Calculated properties

tetragonal Ag2BeGeSe4 in I-4, #82 was studied in the study of doping limits (r²SCAN, against HSE06's band edges), where its n-type doping limit below the conduction band minimum equals 0.55 eV and its p-type doping limit relative to the valence band maximum equals 0.09 eV.
Within the study of doping limits (r²SCAN, against HSE06's band edges), orthorhombic La3GaO6 in Cmc2_1, #36 is found to have an n-type doping limit below the conduction band minimum of 0.98 eV, a p-type doping limit relative to the valence band maximum of 1.09 eV and a lower of the n-type and p-type doping limits of 0.98 eV.
monoclinic Cu3In2GaSe6 in C2, #5 was studied in the study of doping limits (r²SCAN+rVV10, against HSE06's band edges), where its n-type doping limit below the conduction band minimum equals 0.10 eV and its p-type doping limit relative to the valence band maximum equals -0.22 eV.
orthorhombic BaDyCuTe3 in Cmcm, #63 was studied in the study of doping limits (r²SCAN, against HSE06's band edges), where its n-type doping limit below the conduction band minimum equals 0.33 eV, its p-type doping limit relative to the valence band maximum equals -0.31 eV and its lower of the n-type and p-type doping limits equals -0.31 eV.
tetragonal BaCaTe4 in P4/nbm, #125 was studied in the study of doping limits (r²SCAN+rVV10, against HSE06's band edges), where its n-type doping limit below the conduction band minimum equals 0.44 eV, its p-type doping limit relative to the valence band maximum equals -1.09 eV and its lower of the n-type and p-type doping limits equals -1.09 eV.
cubic Mg3HgTe4 in P-43m, #215 was studied in the study of doping limits (r²SCAN+rVV10, against HSE06's band edges), where its n-type doping limit below the conduction band minimum equals 0.03 eV, its p-type doping limit relative to the valence band maximum equals 0.36 eV and its max(n-type doping limit below CBM, p-type doping limit above VBM) equals 0.36 eV.
orthorhombic strontium scandate (SrSc2O4) in Cmcm, #63 was studied in the study of doping limits (r²SCAN, against HSE06's band edges), where its n-type doping limit below the conduction band minimum equals -0.80 eV and its p-type doping limit relative to the valence band maximum equals 0.72 eV.
monoclinic Cu2CdSnSeS3 in Cm, #8 was studied in the study of doping limits (r²SCAN+rVV10, against HSE06's band edges), where its n-type doping limit below the conduction band minimum equals 0.22 eV and its p-type doping limit relative to the valence band maximum equals 0.19 eV.
zinc-blende BeSe in F-43m was studied in the study of doping limits (r²SCAN, against HSE06's band edges), where its n-type doping limit below the conduction band minimum equals 0.38 eV, its p-type doping limit relative to the valence band maximum equals -0.71 eV and its max(n-type doping limit below CBM, p-type doping limit above VBM) equals 0.38 eV.
Dy3NSe3 in Pnma was studied in the study of doping limits (r²SCAN, against HSE06's band edges), where its n-type doping limit below the conduction band minimum equals -0.79 eV, its p-type doping limit relative to the valence band maximum equals 0.67 eV and its lower of the n-type and p-type doping limits equals -0.79 eV.
monoclinic Cd3Te2Se in Cc, #9 was studied in the study of doping limits (r²SCAN+rVV10, against HSE06's band edges), where its n-type doping limit below the conduction band minimum equals -0.50 eV, its p-type doping limit relative to the valence band maximum equals -0.19 eV and its max(n-type doping limit below CBM, p-type doping limit above VBM) equals -0.19 eV.
Within the study of doping limits (r²SCAN, against HSE06's band edges), rhombohedral Cd4TeS3 in R3m, #160 is found to have an n-type doping limit below the conduction band minimum of -0.63 eV, a p-type doping limit relative to the valence band maximum of -0.69 eV and a max(n-type doping limit below CBM, p-type doping limit above VBM) of -0.63 eV.